{"compound": "single Co atom on suspended pristine graphene, 4% biaxial tension applied", "system": "where it lands", "method": "r²SCAN+rVV10", "remark": "the spin state depends on the k-mesh", "Hirshfeld moment of Co [μB]": 1.33, "net spin moment [μB]": 1}
{"compound": "one Co atom on free-standing monolayer 1T-ZrS2 with one S vacancy in the upper face", "system": "at the transition state for passing through", "method": "r²SCAN+rVV10", "remark": "the spin state depends on the k-mesh", "Hirshfeld moment of Co [μB]": 1.68, "net spin moment [μB]": 1}